First-principles data

Within DFT (r2SCAN), Ca6SnGe2 (space group Immm) is found to have a Drude plasma frequency of 2.13 eV, a Fermi-surface rms average of vF of 5.33 ×10⁵ m/s, an electrical resistivity times electron MFP of 70.6 ×10⁻¹⁶ Ω m², a lowest Drude plasma frequency of 0.97 eV, a maximum plasma energy ħω_p of 3.39 eV and a product of resistivity and electron mean free path along the most favourable axis of 33.9 ×10⁻¹⁶ Ω m².
Within DFT (r2SCAN), NiPt3Ge2 (space group Ibam) is found to have a Drude plasma frequency of 2.96 eV, a Fermi-surface rms average of vF of 4.94 ×10⁵ m/s, an electrical resistivity times electron MFP of 30.7 ×10⁻¹⁶ Ω m², a lowest Drude plasma frequency of 2.57 eV, a maximum plasma energy ħω_p of 3.33 eV and a product of resistivity and electron mean free path along the most favourable axis of 22.4 ×10⁻¹⁶ Ω m².